First-principles data

Calculations on vanadium monotelluride (space group Cmcm) (+1.2% axial strain in the [100] direction) with WC yield a largest local spin magnetic moment μ_spin of 1.829 Bohr magnetons. Calculations on C10H12Br2CuN4O2 (space group P-1) (at 2 GPa) with HSE06+D3(BJ) yield a largest local spin magnetic moment μ_spin of 0.639 Bohr magnetons.